compound  case  functional  remark  energy relative to the rutile phase [meV per formula unit]
anatase TiO2 with 1 V for Ti and 1 N for O in 16 formula units  lowest arrangement found, stress-free  GGA-PBEsol  the same calculation in r2SCAN+rVV10 missed its lab check; these methods wrongly put other TiO2 phases below rutile  -56.1